| Compound | Symmetry | System | Method | Remark | Result | experiment |
|---|---|---|---|---|---|---|
| MoN3Y | Ama2 | - | PET-OMat-S (machine-learned potential) | - | volume 14.8 Å³ per atom | - |
| Ge2SrTe3 | P-3m1 | - | HSE | - | volume 30.2 Å³ per atom | - |
| Lu2AgSn | Fm-3m | - | SCAN | - | density of states within about 0.2 eV of the Fermi level 0.815 states/eV per atom; mean Fermi velocity 3.927 10⁵ m/s | - |
| LiZnP | F-43m | -1% biaxial strain in the (111) plane | PBEsol on HSE06 bands with spin–orbit coupling | - | electron mobility at 300 K (mean over directions) 253.7 cm²/(V s); electron mobility at 300 K (in the strained plane, on average) 254.2 cm²/(V s); electron mobility at 300 K (normal to the strained plane) 252.7 cm²/(V s); hole mobility at 300 K (mean over directions) 161.3 cm²/(V s); hole mobility at 300 K (in the strained plane, on average) 198.2 cm²/(V s); hole mobility at 300 K (normal to the strained plane) 87.40 cm²/(V s) | unstrained LiZnP (F-43m): electron mobility = 5.7 cm²/(V s), hole mobility = 25 cm²/(V s) |
| Au5Ta | P-62m | - | GGA-PBEsol | - | lowest optical phonon at the zone centre (negative if imaginary) 53.44 cm⁻¹; resistivity from phonons at 300 K (in the basal plane) 13.35 μΩ cm; resistivity from phonons at 300 K (along c) 16.12 μΩ cm; electron-phonon coupling constant λ 0.218; electrons' mean free path at 300 K 12.77 nm | - |
| CuAu-I ordered As2GaIn | - | +1% uniaxial deformation along [001] | GGA-PBEsol | - | energy relative to the unstrained cell 0.451 meV/atom; uniaxial stress, positive in tension 0.622 GPa | - |
| Si5C3 | Amm2 | at 4 GPa | GGA-PBEsol | - | density of states within about 0.2 eV of the Fermi level 0.288 states/eV per atom | - |
| CuMo2Ti2 | I4/mmm | - | GGA-PBEsol | - | density of states within about 0.2 eV of the Fermi level 0.996 states/eV per atom; shear modulus (Hill average) 76.36 GPa; Young's modulus (Hill average) 201.0 GPa; elastic constant C11 312.3 GPa; elastic constant C12 136.7 GPa; elastic constant C13 128.8 GPa | - |
| Ag2GeSTe2 | P3m1 | - | MGGAC | - | density of states within about 0.2 eV of the Fermi level 0.612 states/eV per atom | - |
| Sr2NH | P-3m1 | - | GW (G0W0@r2SCAN) | - | theoretical band gap 2.51 eV | - |
| AgLi2PS4 | I-42m | +2.25% [100]/[001] shear strain | M06-2X | - | theoretical smallest direct gap 6.242 eV | - |
| Al2AsIn2Sb3 | P-4m2 | - | r2SCAN+SOC | - | volume 30.5 Å³ per atom | - |
| B2 zirconium cobalt | Pm-3m | - | rev-vdW-DF2+SOC | not the ground state | magnetic moment 0.27 μB per atom | - |
| As3B2GaInSb | Cm | - | r2SCAN-L | - | density of states within about 0.2 eV of the Fermi level 0.039 states/eV per atom | - |
| CsO8S2Sc | P-3m1 | at the lattice parameters of RbScS2O8 | LDA | - | theoretical band gap 4.32 eV | - |
| Ag2CuKO2 | I4/mmm | - | r²SCAN | - | volume 16.5 Å³ per atom | - |